DFT results

We ran DFT-PBEsol on VZn₂Ga (P4/mmm, no. 123) and found that its c33 is 235.4 GPa, its c44 is 94.15 GPa, its νH is 0.241, its polycrystalline longitudinal elastic wave velocity vl is 5.700 km/s, its transverse wave speed cT in a polycrystalline solid is 3.328 km/s and its elastic Debye temperature θD is 461.7 K.